Simulation summary

With rev-vdW-DF2, we obtain for the band of the Si-O stretch of OH bonded to Si (mixed with the motion of the slab's own bonds; bend of OH bonded to Si; 2 modes per cell) at the reacting site before the step O-SiMe3* + MgCp2 → O-Mg(C5H5)* + Si(C5H5)Me3 (earlier: SiMe3(NMe2) binds at O-H and loses NMe2 as HNMe2) on α-cristobalite SiO2(101) slab bearing 4.9 single silanols (≡Si-OH) per square nanometer of surface (cell area 1.6 nm²) (remark: not checked against measurements) an infrared intensity (per cell, field normal to the surface) of 2.6 km/mol.